Crystal  Space group  Case  Method  Remark  Result  measured
cubic ZnTe  -  -0.5% (110) biaxial strain  PBE  -  harmonic mean of the directional hole effective masses 0.195 mₑ  unstrained ZnTe (zinc blende, F-43m): hole mass = 0.6 m_e (single value)
BAlN2  R3m  -  PBE  doubtful  harmonic mean of the directional hole effective masses 0.701 mₑ  -
NaN3  R-3m  -  LDA  -  harmonic mean of the directional hole effective masses 1.971 mₑ; second-order elastic constant C11 40.19 GPa; second-order elastic constant C12 20.06 GPa; second-order elastic constant C13 30.89 GPa; second-order elastic constant C33 123.8 GPa  -
antifluorite Li2S  Fm-3m  -  r²SCAN  -  harmonic mean of the directional hole effective masses 0.750 mₑ  -
cristobalite-type BPO4  I-4  at 1.5 GPa  PBE+D3(BJ)  doubtful  harmonic mean of the directional hole effective masses 2.318 mₑ  -
GaB2N2P  I-4m2  +1.2% (001) biaxial strain  LDA  -  harmonic mean of the directional hole effective masses 0.343 mₑ; E(ε) − E(0) 3.418 meV/atom; average of the two in-plane principal stresses (tension taken as positive) 4.807 GPa  -
InBr  Cmcm  keeping the InI lattice  LDA  -  harmonic mean of the directional hole effective masses 0.352 mₑ  -
MgGeN2  R3m  -  LDA  doubtful: the gap is so narrow that the bands may be inverted  harmonic mean of the directional hole effective masses 0.381 mₑ  -
K4H3I  Pm-3m  -  PBEsol  -  harmonic mean of the directional hole effective masses 3.937 mₑ; arithmetic mean of the Voigt and Reuss shear moduli 8.10 GPa; isotropic Young's modulus in the Voigt–Reuss–Hill (VRH) scheme 20.14 GPa; highest phonon frequency at q = 0 for the cell used in the calculation 427.9 cm⁻¹; Poisson's ratio (Hill) 0.244; vL (polycrystal) 3.577 km/s  -
MgZn2SSe2  I-4m2  -  PBE+D4  -  harmonic mean of the directional hole effective masses 0.342 mₑ  -
ordered GeS0.5Te0.5  R3m  -  mBJ  doubtful  harmonic mean of the directional hole effective masses 0.131 mₑ  -
NbN  I41md  -  PBEsol  doubtful: the gap is so narrow that the bands may be inverted  harmonic mean of the directional hole effective masses 0.834 mₑ  -